Simulation summary

[PBEsol] Al4PAs3 [Amm2] (remark: doubtful): mean electronic relative permittivity = 9.237
[PBEsol] orthorhombic ordered Mg0.25Cd0.5Zn0.25Se [Amm2, No. 38], uniaxial [100] strain of -3.6%, laterally clamped (remark: doubtful): mean electronic relative permittivity = 6.908, long-wavelength refractive index (mean over directions) = 2.628
[r²SCAN] orthorhombic BC2N [P2221, No. 17], -1.6% biaxial strain parallel to (010): mean electronic relative permittivity = 5.446
[r²SCAN+D3(BJ)-ATM] tetragonal ordered SrZr0.5Ti0.5O3 [I4/m, No. 87]: mean electronic relative permittivity = 4.841, long-wavelength refractive index (mean over directions) = 2.200, birefringence (extraordinary less ordinary index) = 0.015
[PBEsol] cubic TiBaO3 [Pm-3m, No. 221]: mean electronic relative permittivity = 6.716, long-wavelength refractive index (mean over directions) = 2.592, birefringence (extraordinary less ordinary index) = 0.000; vs measured: refractive index = 2.4 (cubic perovskite, single crystal, paraelectric phase); TiBaO3 (P4mm): electronic permittivity = 5.4, size of the birefringence = 0.097 (single crystal, at 450 nm)
[r²SCAN] Ba2F3Cl [R3m], on the lattice of Sr2F3Cl: mean electronic relative permittivity = 2.638, long-wavelength refractive index (mean over directions) = 1.624, birefringence (extraordinary less ordinary index) = 0.006
[PBE+D3(BJ)] SnPt2S6 [P-31m], -2% biaxial strain in the (0001) plane (remark: doubtful): mean electronic relative permittivity = 10.41, long-wavelength refractive index (mean over directions) = 3.227
[PBEsol] monoclinic AlRbBr4 [P21/c, No. 14]: mean electronic relative permittivity = 3.608, long-wavelength refractive index (mean over directions) = 1.899